Formula; Space group; Functional; Result
Mg2Pd9Cu; P4/mmm; r²SCAN; V/N 14.8 A^3/atom
TiRuRhZn; P4mm; r²SCAN; "V_zz(Ti) 1.03 ×10²¹ V/m²; Ti quadrupolar asymmetry parameter η_Q 0.00; Ti NQCC (absolute value) 6.13 MHz; highest-frequency Ti NQR line 1.31 MHz; V_zz(Rh) -4.88 ×10²¹ V/m²; Rh quadrupolar asymmetry parameter η_Q 0.00"
Y3SiTe2; C2/c; r2SCAN+rVV10; "Drude plasma frequency 3.37 eV; Fermi velocity v_F (rms) 6.16 ×10⁵ m/s; electrical resistivity times electron MFP 27.9 ×10⁻¹⁶ Ω m²; lowest free-carrier plasma energy 3.04 eV; maximum plasma energy ħω_p 3.65 eV; electrical resistivity times electron mean free path (ρ·λ) for transport along the best axis 23.6 ×10⁻¹⁶ Ω m²"
C2H7N5O4; P2_1/c; r2SCAN+rVV10; average electron effective mass 33.00 m₀
Y4SnBiN; Cmcm; r2SCAN+rVV10; "nearest-neighbour bond length d(Y–N) 2.33 Å; nearest-neighbour bond length d(Y–Sn) 3.13 Å; nearest-neighbour bond length d(Y–Bi) 3.16 Å"
Ca3UZr2N6; C2/m; r²SCAN; formation energy -1.71 eV atom⁻¹
CrMn2Zn; Fm-3m; r2SCAN + SOC; "m_orb(Cr) for M ∥ a -0.018 Bohr magnetons; m_orb(Mn) for M ∥ a 0.002 Bohr magnetons"
CH2N4O; P4_12_12; r2SCAN+rVV10 shifted to the HSE06 gap; "direct absorption onset at α = 1 μm⁻¹ 5.94 eV; calculated energy difference ΔE (absorption onset minus band gap) 0.00 eV; direct absorption onset at α = 10 μm⁻¹ 5.98 eV; 589 nm absorption coefficient due to k-conserving transitions 0.00 per μm; maximum theoretical PV efficiency for a 0.5-micrometer-thick absorber (direct absorption only) 0.0 %"